First-principles data

Task: estimate the DFT (PBEsol) result for the Nb2CN(110) surface (P4/mmm) (4.4 Å slab).
Answer: density of states within about 0.2 eV of the Fermi energy 0.620 states/eV per atom

Q: What does DFT (PBE) give for the Ga3AsBi2(010) surface (Imm2) (13.0 Å slab) (remark: doubtful: it includes the strain energy of another functional's geometry)?
A: The γ_surf is 0.3 J/m^2.

Q: What does DFT-LDA give for Zr2Au (I4/mmm) (remark: doubtful: it includes the strain energy of another functional's geometry)?
A: The formation energy per atom is -0.4 eV per atom.

Task: estimate the PET-OMat-S (machine-learned potential) result for Al4GaInAs6 (C222).
Answer: bulk elastic modulus 62 GPa